When the (100) facet of Ge₄MoO₁₁ [P-1, #2] is calculated with DFT-PBEsol, the surface energy is 0.40 J/m².

We ran DFT-HSE06 on PbLiAt₃ [P3m1, #156] and found that its computed least direct gap is 2.09 eV.

We ran DFT-r2SCAN on Sc₂SiS [R-3m, #166] and found that its shear modulus is 48 GPa and its Young's modulus is 122 GPa.

When Na₉Be₃B₁₁O₂₄ [R3, #146] is calculated with a fit to the RPA's screening (on r2SCAN's bands), the inverse range of the screening is 1.35 Å⁻¹.

When Ta₂Sr₄O₉ [P-3c1, #165] is calculated with DFT-HSE06, the volume is 15.3 Å³ per atom.

We ran Boltzmann equation in r2SCAN on CaRu2O6 [P-31m] (remark: without scattering by spins) and found that its ratio of the best direction's lattice thermal conductivity to the worst's at 300 K by the Boltzmann equation in r2SCAN is 2.23, its lattice thermal conductivity in its worst direction at 300 K by the Boltzmann equation in r2SCAN is 4.73 W/(m K) and its mean lattice thermal conductivity at 300 K by the Boltzmann equation in r2SCAN is 8.60 W/(m K).

When eta-AlF₃ is calculated with DFT-r2SCAN, the magnetic moment is 0.00 μB per atom.

When Ta₂O₃Br₃ [P4/mmm, #123] is calculated with DFT-HSE06, the computed band gap is 1.69 eV.

We ran DFT-r2SCAN on BeZnTe₂ [I-42d, #122] (temperature: 300) and found that its lattice thermal conductivity along c at 300 K by the Boltzmann equation in r2SCAN is 15.10 W/(m K).

When α-MgH2 [P42/mnm] is calculated with DFT-r2SCAN, the shear modulus is 38 GPa and the Young's modulus is 92 GPa.

We ran DFT-r2SCAN on Li2Ba3Te2F4 [I4/mmm] and found that its shear modulus is 24 GPa and its Young's modulus is 61 GPa.

When Bi₃Sr₄Br [Pm-3m, #221] is calculated with r2SCAN+rVV10, the contrast of the reflectance between polarisations at 555 nm is 0 points.

When Bi₃CaGe₃Sb₅O₂₄ [P3, #143] is calculated with DFT-r2SCAN, the shear modulus is 65 GPa and the Young's modulus is 167 GPa.

When CdSn2GeSe4 [R3m] (gap: HSE06, wavelength: 589, thickness: 500) is calculated with r2SCAN with independent particles and HSE06's gap, the spread of the onset of absorption between polarisations is 0.03 eV, the absorption coefficient at 589 nm is 29.93 per μm, the limiting solar efficiency of a film 500 nm thick is 26.2 % and the electronic permittivity by independent particles is 15.03.

We ran DFT-HSE06 on GdTa3O6 [P6322] and found that its computed band gap is 2.15 eV.

We ran Boltzmann equation in PET-OMat, on a structure that the potential relaxed and DFT didn't on La4Cu3MoO12 [P21/m] (temperature: 300) and found that its share of the lattice thermal conductivity that is tunnelling between modes at 300 K by the Boltzmann equation in a learned potential is 21.46 %, its share of the heat-carrying phonons' scattering that is by four-phonon collisions at 300 K by the Boltzmann equation in a learned potential is 7.8 %, its free path beyond which half of the heat is carried at 300 K by the Boltzmann equation in a learned potential is 26.3 nm, its lattice thermal conductivity along a at 300 K by the Boltzmann equation in a learned potential is 1.67 W/(m K), its lattice thermal conductivity along b at 300 K by the Boltzmann equation in a learned potential is 2.29 W/(m K) and its lattice thermal conductivity along c at 300 K by the Boltzmann equation in a learned potential is 1.90 W/(m K).

When VRuO₄ [Pc, #7] is calculated with DFT-r2SCAN, the volume is 10.0 Å³ per atom.

We ran DFT-r2SCAN on Ta₂Sr₃O₈ [C2/c, #15] and found that its formation energy is -3.24 eV per atom.

When Al₄Ga₄OsRu₃ [C2, #5] is calculated with DFT-r2SCAN, the computed band gap is 0.35 eV.

We ran AMSET without the carriers' screening of phonons (r2SCAN's bands fitted to HSE06's, with spin-orbit coupling) on BiRhTe [P213] (temperature: 600, bands: hse06, carriers: holes, doping: 19) and found that its share of polar phonons in the pure crystal's scattering of holes at 600 K is 78 %, its rate at which polar phonons scatter holes in the pure crystal at 600 K is 20.2 per ps and its Seebeck coefficient with 10¹⁹ holes per cm³ at 600 K by AMSET is 298 μV/K.

When the (102) facet of GaMg₂SbN₄ [I-4, #82] is calculated with DFT-r2SCAN (remark: may be polar), the surface energy is 1.99 J/m².

When Ir₂Re [P6₃/mmc, #194] is calculated with Meep, on r2SCAN+rVV10, the wire-grid extinction ratio at 365 nm is 41.2 dB and the wire-grid transmittance at 365 nm is 68 %.

When BaRbP [Pbcn, #60] is calculated with r2SCAN+rVV10, the shear modulus is 8 GPa and the Young's modulus is 21 GPa.

When Nb6NiIn [Pm-3] is calculated with DFT-r2SCAN, the largest atomic moment is 0.50 μB, the magnetisation is 0.15 T and the size of the spin polarisation at Fermi level is 2 %.

We ran DFT-r2SCAN on Mg₂₃Sb₃N₃ [P4mm, #99] (wavelength: 800, thickness: 10) and found that its least plasma energy over polarisations is 0.14 eV, its ratio of the second-greatest to the greatest of the three principal plasma energies is 1, its reflectance at 800 nm is 81 %, its plasmonic quality −ε1/ε2 at 800 nm is 1.53, its lightness L* is 86 and its redness a* is 0.00.

We ran DFT-r2SCAN on Cd₄Mg₂Ba [Pnma, #62] and found that its density is 5.90 g/cm³, its energy above competing phases is 36 meV/atom, its cohesive energy is 1.61 eV/atom and its states at Fermi level is 0.37 per eV per atom.

We ran optB86b-vdW on Mo₂HfO₈ [P-3m1, #164] and found that its density is 4.70 g/cm³ and its energy above competing phases is 17 meV/atom.

When Ru₄AgLaO₁₂ [C2/m, #12] (temperature: 300) is calculated with DFT-HSE06 (remark: without scattering by spins), the lattice thermal conductivity in its best direction at 300 K by the Boltzmann equation in HSE06 is 4.47 W/(m K), the mean lattice thermal conductivity with one isotope of each element at 300 K by the Boltzmann equation in HSE06 is 3.44 W/(m K), the lattice thermal conductivity along a at 300 K by the Boltzmann equation in HSE06 is 4.47 W/(m K), the lattice thermal conductivity along b at 300 K by the Boltzmann equation in HSE06 is 4.11 W/(m K) and the lattice thermal conductivity along c at 300 K by the Boltzmann equation in HSE06 is 1.65 W/(m K).

When BaMnO3 [P63cm] (temperature: 300) is calculated with Boltzmann equation in r2SCAN (remark: without scattering by spins), the mean lattice thermal conductivity at 300 K by the Boltzmann equation in r2SCAN is 10.93 W/(m K), the lattice thermal conductivity in r2SCAN at 300 K in the worst direction is 1.94 W/(m K) and the ratio of the lattice thermal conductivity in r2SCAN at 300 K in the best direction to that in the worst is 14.9.

When Sr₅Sb₂O₂ [Ima2, #46] is calculated with DFT-HSE06, the computed band gap is 1.98 eV.

We ran DFT-r2SCAN on Hg₄Tm₃Dy [Im-3m, #229] and found that its density is 12.55 g/cm³, its energy above competing phases is 1 meV/atom and its states at Fermi level is 0.65 per eV per atom.

When MoIn₂LiF₆ [Fm-3m, #225] is calculated with r2SCAN+U (remark: the magnetic order is undecided), the magnetic moment is 0.30 μB per atom.